Calculated properties

r²SCAN gives cubic SrAu4In (F-43m, No. 216) a CIE 1976 lightness of 83, a color coordinate a* of 1, a b* of 12 and a chroma C* of 12.
r²SCAN gives tetragonal NaTl2 (I4/mmm, No. 139) a CIE 1976 lightness of 86, a color coordinate a* of 1, a b* of -6 and a chroma C* of 6.
r2SCAN+rVV10 predicts that monoclinic Ca2AgSb2 (C2/m, No. 12) has a CIE 1976 lightness of 72, a color coordinate a* of 2, a b* of 3 and a chroma C* of 4.
r²SCAN gives tetragonal HfTaMo (I4mm, No. 107) a CIE 1976 lightness of 78, a color coordinate a* of 0.00, a b* of 1 and a chroma C* of 1.
r²SCAN predicts that tetragonal CaSc2Rh3 (P4/mmm, No. 123) has a CIE 1976 lightness of 76, a color coordinate a* of 1, a b* of 23 and a chroma C* of 23.
r²SCAN gives rhombohedral Ce8Re13B12 (R-3m, No. 166) a CIE 1976 lightness of 78, a color coordinate a* of 2, a b* of 1 and a chroma C* of 2.
r²SCAN predicts that tetragonal Ti2Fe2Ir2InGa (P-4m2, No. 115) has a CIE 1976 lightness of 74, a color coordinate a* of 3, a b* of -4 and a chroma C* of 5.
r²SCAN gives hexagonal HfZrTi (P-6m2, No. 187) a CIE 1976 lightness of 81, a color coordinate a* of -2, a b* of 2 and a chroma C* of 3.
r2SCAN+rVV10 predicts that wurtzite HgTe (P63mc) has a CIE 1976 lightness of 66, a color coordinate a* of 2, a b* of -6 and a chroma C* of 6.
r²SCAN predicts that Sc2Pt2Si3 (Cmcm) has a CIE 1976 lightness of 74, a color coordinate a* of 1, a b* of 1 and a chroma C* of 1.
r²SCAN predicts that tetragonal LaIrPdGe2 (P4/nmm, No. 129) has a CIE 1976 lightness of 74, a color coordinate a* of 1, a b* of 3 and a chroma C* of 3.
r²SCAN gives tetragonal TiMnGa2 (P4/mmm, No. 123) a CIE 1976 lightness of 75, a color coordinate a* of 1, a b* of 2 and a chroma C* of 3.
r²SCAN predicts that La2Rh3Al5 (Ibam) has a CIE 1976 lightness of 74, a color coordinate a* of 4, a b* of 1 and a chroma C* of 4.
r²SCAN gives Ag5InGa2 (Immm) a CIE 1976 lightness of 91, a color coordinate a* of 0.00, a b* of 1 and a chroma C* of 1.
r²SCAN gives monoclinic LaAuZn11 (C2/m, No. 12) a CIE 1976 lightness of 87, a color coordinate a* of -2, a b* of 0.00 and a chroma C* of 2.
r²SCAN predicts that orthorhombic NbMnNiPt (Pmmm, No. 47) has a CIE 1976 lightness of 82, a color coordinate a* of 1, a b* of -1 and a chroma C* of 1.
r²SCAN predicts that tetragonal Ti3Ni2Ru (P4/mmm, No. 123) has a CIE 1976 lightness of 73, a color coordinate a* of 1, a b* of -6 and a chroma C* of 6.
r²SCAN gives MgIrAuZn (Pmmm) a CIE 1976 lightness of 79, a color coordinate a* of -1, a b* of 7 and a chroma C* of 7.
r²SCAN predicts that rhombohedral SrCa2Ag2Sn2 (R-3m, No. 166) has a CIE 1976 lightness of 78, a color coordinate a* of -4, a b* of 2 and a chroma C* of 5.
r²SCAN predicts that tetragonal Mg4In5Ga (P4/mmm, No. 123) has a CIE 1976 lightness of 95, a color coordinate a* of 0.00, a b* of 1 and a chroma C* of 1.
r²SCAN gives delta-Ga (R-3m, No. 166) a CIE 1976 lightness of 95, a color coordinate a* of 0.00, a b* of 0.00 and a chroma C* of 0.00.
r²SCAN gives tetragonal Sc2ZrInB (P4/mmm, No. 123) a CIE 1976 lightness of 74, a color coordinate a* of -2, a b* of -4 and a chroma C* of 5.
r²SCAN gives tetragonal Sc2PdZn (P4/mmm, No. 123) a CIE 1976 lightness of 72, a color coordinate a* of 4, a b* of 8 and a chroma C* of 9.
r²SCAN predicts that ScAuIn (P-62c) has a CIE 1976 lightness of 80, a color coordinate a* of -3, a b* of 10 and a chroma C* of 10.